First-principles data

HSE06@PBE run on orthorhombic Ge₂N₂O in Cmc2₁, (010) surface, 5.8 Å thick film finished: calculated band-gap energy = 2.72 eV
PET-MAD-S 1.6 (machine-learned potential) run on tetragonal Pb₈SeS₃Te₄ in I4/mmm finished: highest phonon frequency at q = 0 for the cell used in the calculation = 155.6 cm^-1
PBE+D3(BJ) run on orthorhombic MoReS₃Se in Pmn2₁, two-dimensional structure, 1-layer slab finished: cleaving energy = 0.60 J m-2
r2SCAN+rVV10 run on monoclinic FeTaSe₄ in Cm, two-dimensional structure, thickness of 4 layers (remark: doubtful) finished: D(E) averaged from about 0.2 eV below to about 0.2 eV above E_F = 0.240 states/eV per atom
DFT-PBE run on rhombohedral ordered W₀.₂₅Mo₀.₇₅ in R-3m finished: D(E) averaged from about 0.4 eV below to about 0.4 eV above E_F = 0.597 states/eV per atom
HSEsol run on HfZrSi2O8 in I-4 finished: calculated band-gap energy = 5.96 eV
DFT-r2SCAN run on Ga2AlSbAs2 in I-4m2, (100) surface, 6.2 Å film finished: calculated E_g^dir = 0.827 eV
HSE06@PBE run on ZnGeN2 in R-3m, neutral O interstitial, 28-atom cell finished: calculated maximum bandgap in the neighbourhood of the Fermi energy = 2.766 eV, calculated electronic gap between occupied and empty levels = 2.766 eV; vs measured: undoped ZnGeN2 (orthorhombic, Pna21): band gap 3.3 eV (direct)
DFT-r2SCAN run on FeB-type lanthanum monosilicide in Pnma, (010) surface, 4.0 Å thick film finished: valence band maximum below the vacuum level = 2.64 eV
DFT-PBE run on NiAs-type lanthanum monoiodide finished: D(E) averaged from about 0.2 eV below to about 0.2 eV above E_F = 0.605 states/eV per atom, mean magnitude of the group velocity on the Fermi surface = 3.492 10⁵ m/s
DFT-PBEsol run on B20 cobalt monosilicide, (001) surface, 11.0 Å thick film finished: specific surface energy = 2.27 J m-2
DFT-PBEsol run on monoclinic PtNiGe₂ in P2₁/c finished: smallest interatomic separation = 2.355 Å